Simulation summary

With r2SCAN, we obtain for triclinic Cd$_{2}$CoAs$_{2}$O$_{8}$ [#2] a largest atomic spin magnetic moment of 2.672 μB.

Calculations on MoI3 [Pmmn] with r²SCAN+rVV10 yield a largest atomic spin magnetic moment of 2.191 μB.

Calculations on hexagonal EuAuAs(11$\bar{2}$0) [#194] (4.4 Å thick) with HISS yield a largest atomic spin magnetic moment of 6.952 μB.

With PBEsol, we obtain for trigonal Fe$_{7}$Co$_{2}$(10$\bar{1}$0) [#164] (10.3 Å thick) a largest atomic spin magnetic moment of 2.816 μB.

With PBEsol, we obtain for tetragonal MoGeO$_{4}$(110) [#109] (6.8 Å thick) a largest atomic spin magnetic moment of 0.000 μB.

With r2SCAN, we obtain for rhombohedral Na$_{2}$PbMnCl$_{6}$ [#146] a largest atomic spin magnetic moment of 4.569 μB.

With PBEsol, we obtain for the (11-20) surface of Nd2O2S [P-3m1] (3.9 Å film) a largest atomic spin magnetic moment of 2.819 μB.

Calculations on the (001) surface of Ba2CoN2 [I4/mmm] (12.7 Å film) with HSE06 yield a largest atomic spin magnetic moment of 0.929 μB.

With r²SCAN-L, we obtain for rhombohedral Li$_{3}$CoO [#166] a largest atomic spin magnetic moment of 2.019 μB.

Calculations on orthorhombic YNiO$_{3}$(100) [#62] (8.2 Å thick) with HSE06 yield a largest atomic spin magnetic moment of 1.013 μB.

With HSE12s, we obtain for trigonal CoPt$_{2}$Ni$_{3}$(10$\bar{1}$0) [#164] (6.8 Å thick) (remark: doubtful: the run may have ended in a false, metastable or unconverged electronic or spin state) a largest atomic spin magnetic moment of 2.602 μB.

With r2SCAN, we obtain for Nb replacing Si in akimotoite (MgSiO$_{3}$) (substituted fraction x = 1/8) (remark: doubtful) a largest atomic spin magnetic moment of 0.531 μB.

With HSE06, we obtain for cubic YFeF$_{6}$(001) [#225] (8.2 Å thick) a largest atomic spin magnetic moment of 4.122 μB.

Calculations on neutral interstitial H in trigonal RbScS$_{2}$O$_{8}$ [#147] (36 atoms/cell) with HSE06 (remark: doubtful: two programs disagree under PBEsol) yield a largest atomic spin magnetic moment of 0.854 μB.

With HSE06, we obtain for rhombohedral RaRhF$_{6}$(11$\bar{2}$0) [#166] (7.6 Å thick) a largest atomic spin magnetic moment of 0.669 μB.

With HSE03, we obtain for orthorhombic LaFe$_{2}$AlO$_{6}$ [#44] a largest atomic spin magnetic moment of 4.114 μB.

With r2SCAN, we obtain for BaCaRu2O8 [P-1] a largest atomic spin magnetic moment of 0.920 μB.

Calculations on the tetragonal Sr2CoWO6 (1 0 0) surface (film thickness 5.5 Å) with HISS (remark: not the ground state) yield a largest atomic spin magnetic moment of 2.499 μB.

With PBEsol, we obtain for trigonal Rb$_{2}$PuCl$_{6}$(10$\bar{1}$0) [#164] (6.3 Å thick) a largest atomic spin magnetic moment of 3.939 μB.

With HISS, we obtain for hexagonal Na$_{2}$TaVSe$_{4}$(11$\bar{2}$0) [#187] (8.6 Å thick) a largest atomic spin magnetic moment of 2.105 μB.

With HSE06, we obtain for CuGeO3 [P21/c] a largest atomic spin magnetic moment of 0.767 μB.

Calculations on triclinic BaV$_{2}$P$_{4}$O$_{14}$ [#2] with PBEsol yield a largest atomic spin magnetic moment of 1.591 μB.

With WC, we obtain for trigonal Cs$_{2}$SrMnBr$_{6}$(10$\bar{1}$0) [#164] (20.0 Å thick) a largest atomic spin magnetic moment of 4.513 μB.

With HISS, we obtain for a neutral vacancy on the Mo sublattice (next to 5 S and 1 Te) in a sheet of Mo$_{4}$S$_{5}$Se$_{2}$Te (36 atoms/cell) a largest atomic spin magnetic moment of 0.331 μB.

Calculations on tetragonal MoSn$_{2}$O$_{6}$(001) [#136] (4.9 Å thick) with HSE06 yield a largest atomic spin magnetic moment of 0.166 μB.

Calculations on Cu substituting for W in WO3 [Pm-3m] (6.25% Cu) with PBEsol yield a largest atomic spin magnetic moment of 1.032 μB.

With HSE06, we obtain for S replacing Cl (site 2 of 2) in rhombohedral RbCl [#160] (with 12.5% sulfur) (remark: doubtful: differences from other cells or methods may come from unequal k-meshes, smearings or other settings) a largest atomic spin magnetic moment of 0.511 μB.

With PBE0, we obtain for Ru replacing Si in tetragonal Ba$_{3}$SiO$_{5}$ [#140] (substituted fraction x = 1/4) (remark: doubtful: differences from other cells or methods may come from unequal k-meshes, smearings or other settings) a largest atomic spin magnetic moment of 1.045 μB.

With PBEsol+U, we obtain for rhombohedral ZnBi$_{2}$MnO$_{6}$ [#146] a largest atomic spin magnetic moment of 3.014 μB.

With HSE06, we obtain for trigonal KCrOsO$_{6}$ [#149] (remark: not the ground state) a largest atomic spin magnetic moment of 2.368 μB.

With HSE06, we obtain for cubic Ba$_{2}$TaRuO$_{6}$ [#225] a largest atomic spin magnetic moment of 0.829 μB.

With MVS, we obtain for K3NaFe2O8 [P-3m1] a largest atomic spin magnetic moment of 1.572 μB.